Computed values

At the DFT-HSE06 level, a (001) thin film of Ni$_2$PtCo$_3$ (around 10 angstroms thick, outermost cobalt swapped out for ruthenium) (remark: doubtful: the run may have ended in a false, metastable or unconverged electronic or spin state) shows a net magnetic moment μ of 1.41 μB per atom.
At the r2SCAN-L level, Ni$_4$YbP$_2$ (P4$_2$/mnm, tetragonal) shows an electronic DOS in a window of about ±0.4 eV centered on the Fermi energy of 0.701 states/eV per atom.
According to DFT-PBEsol, the (11$\bar{2}$0) Ni$_3$Ru$_5$ surface (P$\bar{6}$m2, hexagonal) (4.0-Å-thick slab) has an electronic DOS in a window of about ±0.2 eV centered on the Fermi energy of 1.810 states/eV per atom.
At the PET-OMat-S (machine-learned potential) level, CdZnTe2 (I-42d) shows an elastic stiffness c44 of 23.72 GPa, a polycrystalline Poisson's ratio ν (Hill average) of 0.301, a longitudinal sound velocity v$_l$ (polycrystalline) of 3.340 km/s, a transverse acoustic velocity v$_T$ in polycrystalline form of 1.782 km/s and an elastic Debye temperature θ$_D$ of 185.2 K.
At the DFT (LDA) level, AgAuMg$_2$Ba (I4mm, tetragonal) (remark: doubtful: it includes the strain energy of another functional's geometry) shows a formation energy per atom of -0.41 eV/atom.
According to DFT-PBEsol, the (001) ordered K$_{0.5}$Li$_{0.5}$CuBr$_2$ surface (I222, orthorhombic) (4.2-Å-thick slab) has a surface formation energy of 0.09 J/m^2.
At the DFT-HSE06 level, BiCaO$_2$I (Cmcm, orthorhombic) shows an a-axis lattice constant of 5.740 Å, a b lattice parameter of 13.43 Å, a c-axis lattice parameter of 5.646 Å, a ρ of 6.227 g/cm3, a mean nearest-neighbour distance of 2.509 Å and a minimum atomic pair distance r$_{min}$ of 2.215 Å.
According to DFT-r2SCAN, the P$_{S}$ defect (site 5 of 6) in ZnCd$_2$S$_3$ (Cm, monoclinic) (1 of 18 replaced) has a M$_{tot}$ per cell of 0.997 μ_B and a highest spin moment of any atom of 0.291 μ_B.
At the r2SCAN+rVV10 level, the (010) Ge$_3$O$_4$ surface (Pbam, orthorhombic) (8.4-Å-thick slab) shows an electron affinity (EA) of 3.91 eV.
At the DFT-r2SCAN level, Ti6GaSn2 (P31m) shows an electronic DOS in a window of about ±0.4 eV centered on the Fermi energy of 0.858 states/eV per atom.
According to DFT-HSE06, the (11$\bar{2}$0) Sc$_2$GeTe surface (R3m, rhombohedral) (5.9-Å-thick slab) (remark: doubtful) has an electron affinity (EA) of 3.68 eV.
According to revM06, the Hf$_{Sr}$ defect (8-fold site) in monoclinic distrontium silicate (1 of 8 replaced) (remark: doubtful: differences from other cells or methods may come from unequal k-meshes, smearings or other settings) has a highest spin moment of any atom of 1.145 μ_B.
According to PBEsol+SOC, the (11$\bar{2}$0) CeNaSe$_2$ surface (R$\bar{3}$m, rhombohedral) (12.7-Å-thick slab) (remark: doubtful: differences from other cells or methods may come from unequal k-meshes, smearings or other settings) has a surface formation energy of 0.74 J/m^2.
At the DFT-r2SCAN level, the neutral v$_{P}$ defect (next to 3 Al and 1 In) in Al$_5$InP$_2$Sb$_4$ (P1, triclinic) (36 atoms per supercell) shows an average outward relaxation of the first-neighbor shell around the defect of -0.311 Å and a largest displacement of a host atom of 1.681 Å.
According to r2SCAN+D4, ordered Ba$_{0.5}$Sr$_{0.5}$Cu$_3$O$_4$ (Immm, orthorhombic) (remark: doubtful: it includes the strain energy of another functional's geometry) has a formation energy per atom of -1.32 eV/atom.
At the BEEF-vdW level, MnInI$_3$ (C2/m, monoclinic) (remark: not the ground state) shows a highest spin moment of any atom of 4.278 μ_B.